DFT results

| Formula | System | Method | Remark | Result |
|---|---|---|---|---|
| layered hexagonal (held flat) GaN with La on 33.3% of the cation sites | clamped to the wurtzite phase's (0001) plane at 0% biaxial strain, one quasi-random Ga32La16N48 cell | r²SCAN+rVV10 | - | average volume per cation 30.59 Å3; ratio of the c to the a lattice parameter 1.749; half the trace of the in-plane stress tensor (tensile positive) -0.8 GPa |
| polar dissociation of an isolated HfOI₂ molecule to HfI₂⁺ and O⁻ by electron impact | - | CCSD(T)//ωB97X-D3(BJ) | not checked against measurements | thermodynamic threshold energy at 0 K 13.38 eV |
| Al adatom on free-standing monolayer 2H-MoSe₂ | - | dielectric-dependent range-separated hybrid r²SCAN | a charge is only barely stable | charge state with the lowest formation energy at midgap EF 1 e; most positive thermodynamically stable charge 1 e; q_min (stable charge states) -1 e |
| one added water molecule (whole or as two hydroxyls) in amorphous In-Ga-Zn oxide (In:Ga:Zn = 1:2:1) | mean over sites beside voids, Fermi level at the conduction band minimum, against water vapour | HSE06 (relaxed in HSE06) | a learned potential made the glass; not checked against measurements, and a related check on crystals missed; without dispersion | formation energy (charge 0, as two hydroxyls) -0.93 eV; formation energy (charge 0, as a whole molecule) -0.39 eV |
| gallium phosphide | Sb_Ga defect, net charge +2 e | DFT-PBEsol | - | direction-independent on-site spring constant k of antimony 12.7 eV/Å² |
| gamma-phase Ni₂Zn₁₁ | - | RPBE//rev-vdW-DF2 | not checked against measurements | ΔHf(298 K), harmonic approximation -0.139 eV/atom |
| AlH₃F(a) → AlH₂F(a) + H(a) on the W(110) facet | - | r²SCAN+rVV10//rev-vdW-DF2 | the same calculation in rev-vdW-DF2 missed its lab check | Ea from the adsorbed reactant 0.04 eV |
| amorphous In-Ga oxide (In:Ga = 1:1) | O atom (bonded to 2 In and 2 Ga; 3.30 Å from the defect) at an O vacancy (charge 0; the missing O was bonded to 1 In and 2 Ga; nearest metals Ga at 1.4 Å, Ga at 1.6 Å, In at 2.6 Å, In at 3.8 Å and In at 3.9 Å) | DFT-r2SCAN | such values missed their lab check; a learned potential made the glass | electric quadrupole coupling constant C_Q of the O-17 nucleus -3.05 MHz; asymmetry parameter η of the electric field gradient tensor 0.75 |
| the transition state of the gas-phase ligand exchange TiI4 + BCl3 → TiClI3 + BCl2I | singlet path, step 2 of 2 | ωB97X-D3(BJ) | - | B–I separation for the bond created by the reaction 2.18 Å; B-I Mayer bond order (bond formed by the reaction) 1.02 |
| disordered RuO₂ layer on Ru(0001), with 3.8 OH per nm² (a model of ruthenium's native oxide) | reaction O-H* + Ru(tmm)(CO)3 → O-Ru(CO)3(tmm·H)* (Ru(tmm)(CO)3 = tricarbonyl(trimethylenemethane)ruthenium) at a full inhibitor layer of bis(dimethylamino)dimethylsilane (bound by SiMe2(NMe2)2 + H* → SiC4H12N* + C2H7N; 1.9 per nm²), less one molecule per cell,, in-plane cell area 1.57 nm², pressure of the gas 10 Pa | transition-state theory on rev-vdW-DF2//r²SCAN+rVV10 | not checked against measurements; from a constrained structure, not a true saddle; its electronic state is in doubt; one patch of a glass that a learned potential made; other bonds change too; the true top may be higher; with estimated vibrations | log10 of the rate constant of the reverse reaction in s⁻¹ at 250 °C 3.5 |
| iPrOH adsorbed on amorphous InGaZnO4 with 6.9 OH per nm² | coverage 0.86 per nm², intact | rev-vdW-DF2//r²SCAN+rVV10 | not checked against measurements; one small patch, and a learned potential made the glass; the surface is metastable, as it has a lower form | adsorption energy (negative if bound) -0.94 eV |
| CHNH₂(a) → NH₂(a) + CH(a), θ-CuAl₂(001), Al termination | - | rev-vdW-DF2 | this method missed its lab check | Ea from the adsorbed reactant 1.05 eV |